DFT results

Task: estimate the r2SCAN+U result for FeSb2O6 in P1.
Answer: E_f -1.5 eV/atom

Task: estimate the HSEsol result for AgCuB2S4 in P222_1.
Answer: E_f -0.4 eV/atom

Task: estimate the r²SCAN result for Pd3Bi in P6_3/mmc.
Answer: E_f -0.2 eV/atom

Task: estimate the r2SCAN+rVV10 result for LiWOF2 in P1.
Answer: E_f -2.2 eV/atom